Calculated properties

According to harmonic transition-state theory on r2SCAN+rVV10//rev-vdW-DF2, Al(CH₃)₃F(a) → Al(CH₃)₂F(a) + CH₃(a) on the molybdenum (321) surface (remark: the same calculation in rev-vdW-DF2 missed its lab check on barriers; a bond is so stretched that an adsorbate may be little more than its pieces) has a log10 of the forward rate constant in s⁻¹ at 200 °C of 12.7, a log10 of the forward rate constant in s⁻¹ at 300 °C of 12.7 and a log10 of the forward rate constant in s⁻¹ at 400 °C of 12.8.

According to harmonic transition-state theory on RPBE//rev-vdW-DF2, the reaction Ru(C2H5)Cp(CO)2* → Ru(CH3CH)Cp(CO)2* + H* on Ru(0001) precovered with 10.1 O per nm² (1.59 nm² cell) (remark: the barrier may be too high, as the path starts above the reactants' lowest state; may be too fast, as any rise to the separated fragments isn't counted; the reactant is unbound in this method, so this means little) has a log10 of the forward rate constant in s⁻¹ at 200 °C of -1.9, a log10 of the forward rate constant in s⁻¹ at 300 °C of 0.7 and a log10 of the forward rate constant in s⁻¹ at 400 °C of 2.4.

At the harmonic transition-state theory on optB88-vdW//rev-vdW-DF2 level, the reaction IrCp(CO)2* → Ir(CO)2* + (Cp)* on Ir(111) precovered with 7.4 O per nm² (A = 1.61 nm²) (remark: the same calculation in rev-vdW-DF2 missed its lab check on clean surfaces' barriers; the barrier may be far too high, as the path may not begin at the reactant's lowest pose; DFT didn't follow the whole path; may be too fast, as any rise to the separated fragments isn't counted) shows a log10 of the forward rate constant in s⁻¹ at 200 °C of -0.2, a log10 of the forward rate constant in s⁻¹ at 300 °C of 2.1, a log10 of the forward rate constant in s⁻¹ at 400 °C of 3.7 and a log10(reaction probability per collision from the gas) at 300 °C, site blocking by the layer ignored of 0.0.